crystal	space group	system	functional	result
orthorhombic AgAlO₂	-	(100) surface, 13.4-Å-thick slab	rev-vdW-DF2	CBM depth below vacuum 4.93 eV
orthorhombic Hf₄PdCu	#65	Zn substitutional on Cu, 1 out of 6	PET-OMat-S (machine-learned potential)	substitutional energy -0.12 eV
PtAg3	Pm-3m	Cu substituting for Pt, 1 in 8	HSE06	substitutional energy 0.15 eV
tetragonal Ba₂NiN₂	#139	(001) surface, 18.9-Å-thick slab	N12-SX	net magnetic moment μ 0.40 Bohr magnetons per atom